At the HSE06 ΔSCF on r²SCAN+rVV10 geometries level, a surface In atom (bonded to 4 O, and to Cl of the adsorbate; 1.2 Å below the adsorbate-free surface's top heavy atom) beside intact adsorbed ZrCl4 on bare amorphous InGaZnO4 (coverage 0.86 per nm²) (remark: its lab check passed, but had no case like this; one small patch, and a learned potential made the glass; its calibration, in a metal, may not carry over) shows a core-level In 3d5/2 binding energy (from the vacuum level of the adsorbate-free surface, calibrated to one measured line) of 450.77 eV.

According to RPBE//r²SCAN+rVV10, the etch step (*O)2SiF2 + HBr(g) → (*O)SiBrF2 + *OH (HBr breaking the Si-O back bond; once the site has reacted with 1 HF) on amorphous SiO2 with 4.1 OH per nm² (at the Si that starts bonded to F at 1.57, F at 1.58, O at 1.60 and O at 1.61 Å, whose 1.61 Å bond breaks, 1.45 nm² cell) (remark: not checked against measurements; one patch of a glass that a learned potential made; one site of one small amorphous model; the surface is metastable, as it has a lower form) has an adsorption energy before reaction (negative if bound) of 0.00 eV, a reaction energy (from the separated reactants to the product) of 0.12 eV and a reaction energy (from the separated reactants to the product, at the best site found) of 0.08 eV.

According to r²SCAN+rVV10, the etch step (*Ge)(*Si)(*SiCl)SiCl + Cl2(g) → (*Ge)(*Si)SiCl2 + *SiCl2 (Cl2 breaking the Si-Si dimer bond; Ge in place of one of the site's Si neighbours) on Si(100)-(2×1):Cl with one Cl on each dimer atom (1.18 nm² cell) has a length of the new Si-Cl bond in the product (shorter of two) of 2.11 Å and a length of the new Si-Cl bond in the product (longer of two) of 2.12 Å.

According to harmonic transition-state theory on optB88-vdW//rev-vdW-DF2, the reaction Al(CH3CH(CH2)CH3)2(CH3)* → Al(CH3CH(CH2)CH3)(CH3)* + CH3CH(CH2)CH3* on Al-terminated Al3Ta(110) (remark: the same calculation in rev-vdW-DF2 missed its lab check on barriers; the saddle has no imaginary mode on a rigid slab; the path may not begin at the reactant's pose) has a log10 of the backward rate constant in s⁻¹ (300 °C, per site at unit coverages) of 9.8 and a log10 of the reaction probability per collision from the gas (300 °C) of 0.0.

According to r²SCAN+rVV10, a surface Al atom (bonded to 3 N, and to F of the adsorbate; 0.1 Å below the adsorbate-free surface's top heavy atom; one of 2 alike) beside reacted SiF4 (split into F3Si (on Al and N) and F (on Al)) on bare AlN(10-10) (coverage 1.08 per nm²) (remark: other products may be lower) has a shortest bond length Al-N of 1.77 Å, a longest bond length Al-N of 1.88 Å and a bond length Al-F (to the adsorbate) of 1.91 Å.

According to DD-PBE0 on HSE06 geometries, fluorine on the oxygen site in α-quartz germanium oxide (charge 0, spin 1/2, about C1 symmetry, nucleus: O with 2 Ge at 1.73 to 1.74 Å, 4.14 Å from the atom with the most spin) (remark: this charge is never the stable one) has an isotropic ¹⁷O hyperfine coupling a of -3.66 MHz, an axial ¹⁷O hyperfine coupling b (A∥ = a + 2b) of -1.05 MHz, a quadrupole coupling eQVzz/h of ¹⁷O of -7.22 MHz and a net spin on the atom (in its Voronoi cell) of 0.006 electrons.

According to DFT (PBEsol), the perovskite modification of CaZrO3 ((110) film at -2% biaxial strain, space group Pnma, pseudocubic axes a ≤ b) (remark: the same calculation in PBEsol on the r2SCAN+rVV10 structure missed its lab check) has an optical permittivity along a of 4.73, an optical permittivity along b of 4.73 and an optical permittivity along c of 4.61.

At the rev-vdW-DF2//r²SCAN+rVV10 level, a full inhibitor layer of hexafluoroacetylacetone (enol) (bound by Hhfac + OH* → C5HO2F6* + H2O) on amorphous HfO2 with 6.7 OH/nm² (1.19 nm² cell, 2.5 molecules per nm²) (remark: r2SCAN+rVV10 missed its lab check on layers' densities and losses; one patch of a glass that a learned potential made) shows a mean reaction energy per molecule of -0.62 eV and a reaction energy of putting back the most weakly held molecule of -0.53 eV.